| compound | space group | method | result |
|---|---|---|---|
| orthorhombic Mg<sub>5</sub>PdAu<sub>2</sub> | Pbam, no. 55 | DFT (r2SCAN) | mean Bader charge (Mg) 1.53 e; mean Bader charge (Pd) -2.62 e; mean Bader charge (Au) -2.53 e |
| orthorhombic Y<sub>6</sub>PtAu<sub>5</sub> | Immm, no. 71 | DFT (r2SCAN) | mean Bader charge (Y) 1.74 e; mean Bader charge (Pt) -2.05 e; mean Bader charge (Au) -1.67 e |
| rhombohedral Ca<sub>3</sub>GeN<sub>3</sub> | R-3, no. 148 | DFT (r2SCAN) | mean Bader charge (Ca) 1.45 e; mean Bader charge (Ge) 1.28 e; mean Bader charge (N) -1.88 e |
| ThGeTe | I4/mmm | r2SCAN+rVV10 | mean Bader charge (Th) 1.84 e; mean Bader charge (Ge) -0.79 e; mean Bader charge (Te) -1.05 e |
| orthorhombic YCoGe<sub>2</sub> | Immm, no. 71 | DFT (r2SCAN) | mean Bader charge (Y) 1.68 e; mean Bader charge (Co) -0.57 e; mean Bader charge (Ge) -0.56 e |
| tetragonal MoCr<sub>2</sub>Pd<sub>9</sub> | P4/mmm, no. 123 | DFT (r2SCAN) | mean Bader charge (Mo) 1.06 e; mean Bader charge (Cr) 0.99 e; mean Bader charge (Pd) -0.34 e |
| CaAsSe3 | P1 | r2SCAN+rVV10 | mean Bader charge (Ca) 1.51 e; mean Bader charge (As) 0.49 e; mean Bader charge (Se) -0.67 e |
| monoclinic Rb<sub>2</sub>NaAsBr<sub>6</sub> | P2<sub>1</sub>/c, no. 14 | r2SCAN+rVV10 | mean Bader charge (Rb) 0.86 e; mean Bader charge (Na) 0.87 e; mean Bader charge (As) 1.09 e; mean Bader charge (Br) -0.61 e |
| tetragonal CaGa<sub>6</sub> | P4/mmm, no. 123 | DFT (r2SCAN) | mean Bader charge (Ca) 1.38 e; mean Bader charge (Ga) -0.23 e |
| beta1-K2ThF6 | - | DFT (r2SCAN) | mean Bader charge (K) 0.90 e; mean Bader charge (Th) 3.03 e; mean Bader charge (F) -0.80 e |
| PrNi3 | R-3m | DFT (r2SCAN) | mean Bader charge (Pr) 1.32 e; mean Bader charge (Ni) -0.44 e |
| tetragonal Ca<sub>2</sub>Ag<sub>3</sub>ZnAl<sub>4</sub> | P-4m2, no. 115 | DFT (r2SCAN) | mean Bader charge (Ca) 1.41 e; mean Bader charge (Ag) -1.87 e; mean Bader charge (Zn) -0.80 e; mean Bader charge (Al) 0.90 e |
| Ca2Pt7InP3 | I-4m2 | DFT (r2SCAN) | mean Bader charge (Ca) 1.45 e; mean Bader charge (Pt) -0.53 e; mean Bader charge (In) 1.10 e; mean Bader charge (P) -0.09 e |
| Li2BaCl4 | I-42d | r2SCAN+rVV10 | mean Bader charge (Li) 0.90 e; mean Bader charge (Ba) 1.61 e; mean Bader charge (Cl) -0.85 e |
| CrGeVO6 | P42nm | r2SCAN+U | mean Bader charge (Cr) 1.94 e; mean Bader charge (Ge) 2.58 e; mean Bader charge (V) 2.42 e; mean Bader charge (O) -1.16 e |
| Sr3La3Ge4 | Amm2 | DFT (r2SCAN) | mean Bader charge (Sr) 1.17 e; mean Bader charge (La) 1.11 e; mean Bader charge (Ge) -1.64 e |
| monoclinic La<sub>8</sub>Ge<sub>3</sub>Sb<sub>3</sub> | C2, no. 5 | r2SCAN+rVV10 | mean Bader charge (La) 1.35 e; mean Bader charge (Ge) -1.89 e; mean Bader charge (Sb) -1.70 e |
| Na2NiO2 | Cmc21 | r2SCAN+U | mean Bader charge (Na) 0.85 e; mean Bader charge (Ni) 0.86 e; mean Bader charge (O) -1.28 e |
| FeCoAs | P-62m | DFT (r2SCAN) | mean Bader charge (Fe) 0.66 e; mean Bader charge (Co) -0.02 e; mean Bader charge (As) -0.63 e |
| Hf3NiPd2Ga3 | P-6 | DFT (r2SCAN) | mean Bader charge (Hf) 1.65 e; mean Bader charge (Ni) -1.38 e; mean Bader charge (Pd) -1.39 e; mean Bader charge (Ga) -0.26 e |
| CuClF2 | P-1 | r2SCAN+rVV10 | mean Bader charge (Cu) 1.38 e; mean Bader charge (Cl) 0.02 e; mean Bader charge (F) -0.70 e |
| tetragonal Sr<sub>8</sub>Rh<sub>3</sub>TaO<sub>16</sub> | I-4, no. 82 | DFT (r2SCAN) | mean Bader charge (Sr) 1.60 e; mean Bader charge (Rh) 1.53 e; mean Bader charge (Ta) 2.92 e; mean Bader charge (O) -1.27 e |
| orthorhombic Sr<sub>2</sub>CaCu | Cmcm, no. 63 | DFT (r2SCAN) | mean Bader charge (Sr) 0.97 e; mean Bader charge (Ca) 0.47 e; mean Bader charge (Cu) -2.42 e |
| SnGe2Te3 | Immm | r2SCAN+rVV10 | mean Bader charge (Sn) 0.69 e; mean Bader charge (Ge) 0.44 e; mean Bader charge (Te) -0.52 e |
| triclinic RhGa<sub>12</sub>Al<sub>6</sub> | P-1, no. 2 | DFT (r2SCAN) | mean Bader charge (Rh) -3.31 e; mean Bader charge (Ga) -0.31 e; mean Bader charge (Al) 1.16 e |
| CaBiUO2 | I4mm | DFT (r2SCAN) | mean Bader charge (Ca) 1.52 e; mean Bader charge (Bi) -1.14 e; mean Bader charge (U) 2.27 e; mean Bader charge (O) -1.33 e |
| cubic Na<sub>2</sub>HgI<sub>4</sub> | Fd-3m, no. 227 | r2SCAN+rVV10 | mean Bader charge (Na) 0.86 e; mean Bader charge (Hg) 0.51 e; mean Bader charge (I) -0.56 e |
| monoclinic V<sub>3</sub>CoIr<sub>6</sub> | P2<sub>1</sub>/m, no. 11 | DFT (r2SCAN) | mean Bader charge (V) 1.29 e; mean Bader charge (Co) 0.32 e; mean Bader charge (Ir) -0.70 e |
| monoclinic Pb<sub>4</sub>Te<sub>3</sub>I<sub>2</sub> | C2/m, no. 12 | r2SCAN+rVV10 | mean Bader charge (Pb) 0.82 e; mean Bader charge (Te) -0.74 e; mean Bader charge (I) -0.53 e |
| tetragonal MnCoPt<sub>2</sub> | P4/mmm, no. 123 | DFT (r2SCAN) | mean Bader charge (Mn) 1.01 e; mean Bader charge (Co) 0.53 e; mean Bader charge (Pt) -0.77 e |
| monoclinic PbGeS<sub>3</sub> | P2<sub>1</sub>/c, no. 14 | r2SCAN+rVV10 | mean Bader charge (Pb) 1.12 e; mean Bader charge (Ge) 1.42 e; mean Bader charge (S) -0.85 e |
| sulphotsumoite (Bi<sub>3</sub>Te<sub>2</sub>S) | - | r2SCAN+rVV10 | mean Bader charge (Bi) 0.64 e; mean Bader charge (Te) -0.46 e; mean Bader charge (S) -1.00 e |